{"formula": "Zn₂V₃O₈", "sg": "R-3m, No. 166", "xc": "r2SCAN+U", "modulus of rigidity [GPa]": 55.8, "Young's modulus (Y) [GPa]": 150, "Poisson's ratio": 0.35, "mass density [g/cm^3]": 4.84, "incompressibility K [GPa]": 158, "AU": 2.5}
{"formula": "Sc₆AuSb₂", "sg": "P-62m, No. 189", "xc": "r²SCAN", "modulus of rigidity [GPa]": 42.1, "Young's modulus (Y) [GPa]": 107, "Poisson's ratio": 0.27, "mass density [g/cm^3]": 5.70, "incompressibility K [GPa]": 78.1, "AU": 0.24}
{"formula": "Co2Rh2IrPt2", "sg": "C2/m", "xc": "r²SCAN", "modulus of rigidity [GPa]": 106, "Young's modulus (Y) [GPa]": 278, "Poisson's ratio": 0.31, "mass density [g/cm^3]": 15.7, "incompressibility K [GPa]": 247, "AU": 0.92}
{"formula": "Y4ScIn5", "sg": "P4/mmm", "xc": "r²SCAN", "modulus of rigidity [GPa]": 24.5, "Young's modulus (Y) [GPa]": 65.2, "Poisson's ratio": 0.33, "mass density [g/cm^3]": 6.32, "incompressibility K [GPa]": 63.3, "AU": 5.6}
{"formula": "Ga₂SiTe", "sg": "I-42d, No. 122", "xc": "r2SCAN+rVV10", "modulus of rigidity [GPa]": 35.8, "Young's modulus (Y) [GPa]": 89.4, "Poisson's ratio": 0.25, "mass density [g/cm^3]": 4.81, "incompressibility K [GPa]": 59.4, "AU": 0.39}
{"formula": "Sc2GeN", "sg": "R-3m", "xc": "r²SCAN", "modulus of rigidity [GPa]": 81.6, "Young's modulus (Y) [GPa]": 202, "Poisson's ratio": 0.24, "mass density [g/cm^3]": 4.78, "incompressibility K [GPa]": 130, "AU": 0.33}
{"formula": "Zr₆AlSb₂", "sg": "P-62m, No. 189", "xc": "r²SCAN", "modulus of rigidity [GPa]": 58.4, "Young's modulus (Y) [GPa]": 150, "Poisson's ratio": 0.28, "mass density [g/cm^3]": 6.77, "incompressibility K [GPa]": 111, "AU": 0.22}
{"formula": "Na₂UTe₂O₁₀", "sg": "C2/m, No. 12", "xc": "r²SCAN", "modulus of rigidity [GPa]": 33.6, "Young's modulus (Y) [GPa]": 83.7, "Poisson's ratio": 0.24, "mass density [g/cm^3]": 5.55, "incompressibility K [GPa]": 41.4, "AU": 3.9}
{"formula": "inverse spinel NiGa₂O₄", "sg": "Imma, No. 74", "xc": "r2SCAN+U", "modulus of rigidity [GPa]": 65.9, "Young's modulus (Y) [GPa]": 177, "Poisson's ratio": 0.35, "mass density [g/cm^3]": 6.01, "incompressibility K [GPa]": 191, "AU": 0.99}
{"formula": "La4CoNi3", "sg": "Pmm2", "xc": "r²SCAN", "modulus of rigidity [GPa]": 12.3, "Young's modulus (Y) [GPa]": 34.2, "Poisson's ratio": 0.39, "mass density [g/cm^3]": 7.24, "incompressibility K [GPa]": 47.8, "AU": 2.8}
{"formula": "Cr₂PdPt₆", "sg": "C2/m, No. 12", "xc": "r²SCAN", "modulus of rigidity [GPa]": 87.3, "Young's modulus (Y) [GPa]": 232, "Poisson's ratio": 0.33, "mass density [g/cm^3]": 17.2, "incompressibility K [GPa]": 225, "AU": 0.39}
{"formula": "La₂YInO₆", "sg": "P2₁/c, No. 14", "xc": "r²SCAN", "modulus of rigidity [GPa]": 62.9, "Young's modulus (Y) [GPa]": 166, "Poisson's ratio": 0.32, "mass density [g/cm^3]": 6.54, "incompressibility K [GPa]": 150, "AU": 0.11}
{"formula": "Ti₂MnCo", "sg": "Fm-3m, No. 225", "xc": "r²SCAN", "modulus of rigidity [GPa]": 97.6, "Young's modulus (Y) [GPa]": 249, "Poisson's ratio": 0.28, "mass density [g/cm^3]": 6.75, "incompressibility K [GPa]": 186, "AU": 0.32}
{"formula": "BiPd3O6", "sg": "Cmmm", "xc": "r²SCAN", "modulus of rigidity [GPa]": 59.0, "Young's modulus (Y) [GPa]": 160, "Poisson's ratio": 0.36, "mass density [g/cm^3]": 8.37, "incompressibility K [GPa]": 182, "AU": 0.48}
{"formula": "La₂Ir₉B₆", "sg": "P6/mmm, No. 191", "xc": "r²SCAN", "modulus of rigidity [GPa]": 133, "Young's modulus (Y) [GPa]": 339, "Poisson's ratio": 0.27, "mass density [g/cm^3]": 14.3, "incompressibility K [GPa]": 245, "AU": 0.08}
{"formula": "LaMg₂Al₉", "sg": "R-3m, No. 166", "xc": "r²SCAN", "modulus of rigidity [GPa]": 32.2, "Young's modulus (Y) [GPa]": 84.1, "Poisson's ratio": 0.31, "mass density [g/cm^3]": 3.11, "incompressibility K [GPa]": 72.2, "AU": 0.14}